Compound & Space group & Case & Method & Remark & Result \\
\hline
bare, unpassivated (-111) surface of the monoclinic polymorph of HfO2 & - & intact adsorbed SiH3(NiPr2), adsorption density 0.76 nm⁻² & r2SCAN on r2SCAN+rVV10 geometries & at best metastable, as a reacted form is lower & shift of the vacuum level by the adsorbate (relative to the adsorbate-free surface) -0.30 eV \\
Ag(111) (clean surface) & - & surface Ag atom (bonded to 9 Ag, and to Mo of the adsorbate; 0.2 Å below the adsorbate-free surface's top heavy atom) beside the adsorbed product of the step MoCl5 → MoCl4* + Cl*, adsorption density 0.87 nm⁻² & r2SCAN+rVV10 & may be in another magnetic state; the product may have lower forms & shortest bond length Ag-Ag 2.74 Å; longest bond length Ag-Ag 2.92 Å; bond length Ag-Mo (to the adsorbate) 2.72 Å \\
unmodified rhodium (111) & - & ordered monolayer of the sulfonic acid C8H18O3S (R-SO3H → RSO3* + ½ H2, R = octyl) & r2SCAN+rVV10 on rev-vdW-DF2 geometries & this kind of calculation missed its lab check & packing density with the lowest energy per molecule (out of 3.22, 4.02 and 4.6) 4.02 molecules/nm² \\
F diffusion along the Σ5 (210)[001] symmetric tilt grain boundary in bcc Mo & - & - & GGA-PBEsol & the same calculation in r2SCAN missed its lab check & activation energy including any defect formation (along [001]) 0.53 eV; activation energy including any defect formation (along [1-20]) 1.79 eV; activation energy in the easiest direction minus the bulk's -0.12 eV; activation energy in the easiest direction minus the bulk's, plus the segregation energy -2.64 eV \\
otherwise pristine GaP(110) surface & - & reaction AsH2* → AsH* + H* (decomposition of an adsorbed fragment; the group's H moves to a surface P atom that is three or more bonds from its site, and its As atom bonds to a surface P atom that is three or more bonds from its site) at two bonded surface atoms (Ga-AsH2 and P-H), 1.25 nm² supercell & HSE06-D3(BJ)//r2SCAN+rVV10 & not checked against measurements & reaction energy 1.52 eV \\
hexagonal La2O3 & - & substitutional Zn impurity at the La site, charge -2, spin 1/2, about Cs symmetry, nucleus: O with 4 La at 2.35 to 2.41 Å, 3.75 Å from the atom with the most spin & PBEsol on HSE06 geometries & this charge is never the stable one & isotropic ¹⁷O hyperfine coupling a -4.78 MHz; axial ¹⁷O hyperfine coupling b (A∥ = a + 2b) -2.80 MHz; quadrupole coupling eQVzz/h of ¹⁷O -0.21 MHz; net spin on the atom (in its Voronoi cell) 0.045 electrons \\
trigonal Al3Ni2 & P-3m1 & vacancy-assisted Hf migration, initial configuration Hf on Ni site plus V(Ni), ground-state pair has Hf shifted to the Al site & optB86b-vdW on r2SCAN geometries & not checked against measurements; an upper bound; activation energies built on it missed their lab check & migration barrier (within the (001) plane) 2.18 eV; upper bound on the migration barrier (in all three dimensions) 2.38 eV; top of the highest hop in which the guest moves (above the lowest guest-vacancy pair) 1.64 eV \\
GaN:Bi (P63mc, [Bi] = 2.7×10²¹ cm⁻³, 6.25% of N sites) & - & periodic dopants in charge state q = 0, undoped lattice parameters from r2SCAN, w/o SOC & TASK on r2SCAN geometries & not checked against measurements & calculated band gap of the undoped host 2.987 eV \\
CuAu-type In0.5Ga0.5As & - & substitutional Ag impurity at the Ga site, ordered alloy, ground-state structure in each charge state & HSE & the spin is unsure; not checked against measurements & lowest principal value of the elastic dipole (positive if it expands the crystal) (charge 0) -3.9 eV; middle principal value of the elastic dipole (positive if it expands the crystal) (charge 0) 4.6 eV; highest principal value of the elastic dipole (positive if it expands the crystal) (charge 0) 4.6 eV \\
Mg at the Mo(110)/Si-terminated 3C-SiC(111) coincidence interface & - & 1 solute per 0.84 nm², 6:5 surface unit cell match, twist angle 19.5°, SiC strain 2.3% and 0.2% & GGA-PBEsol & the same calculation in r2SCAN missed its lab check; an idealized interface, with no sites tried inside the SiC; includes a transfer of charge that parted faces wouldn't have & Rice-Wang change in the work of separation per solute atom (negative if embrittling) (solute on the SiC fracture surface) -1.68 eV \\
bare GaAs(110) surface & - & C atom (bonded to H and 2 O) of intact adsorbed HCOOH, adsorption density 0.74 nm⁻² & r2SCAN on r2SCAN+rVV10 geometries & - & Bader charge of C (ground state) 1.63 e \\
(10-14) NiCl2 with one additional NiCl2 unit & - & reaction Ni* + 2 Cl* + DME(g) → NiCl2(DME)(g) (DME = 1,2-dimethoxyethane) at the added Ni atom (originally bonded to 4 Cl), 1.44 nm² surface cell & RPBE//r2SCAN+rVV10 & not checked against measurements; its electronic state is in doubt & overall reaction energy per atom removed -0.13 eV \\